Calculated properties

Ba2HgCd2Bi3 (Cmcm); r2SCAN+rVV10; volume: 33 Å³ per atom
SC16 CuCl; r2SCAN+rVV10; formation enthalpy: -0.6 eV per atom; vs measured: CuCl (nantokite, F-43m): formation enthalpy = -0.711 eV/atom (298 K)
Al8Zr2N9 (P3m1); r²SCAN; magnetic moment: 0.0 μ_B/atom
Mg2HfAl5B4 (P-6m2); GGA-PBEsol; D_calc: 4.04 g cm⁻³; Fermi-level density of states: 0.32 per eV per atom
KAu2Si2 (I4/mmm); GGA-PBEsol; volume: 20 Å³ per atom
1T-Ta2CS2 (P-3m1); isotropic Eliashberg theory in PBEsol; isotropic Eliashberg T_c: 1.2 K
CaIn2Sn (P4/mmm); r²SCAN; D_calc: 6.19 g cm⁻³; ΔE vs. competing phases: 38 meV/atom; cohesive energy: 2.94 eV per atom; Fermi-level density of states: 0.44 per eV per atom
Hg2O (C2/c); r²SCAN; D_calc: 11.27 g cm⁻³; cohesive energy: 1.50 eV per atom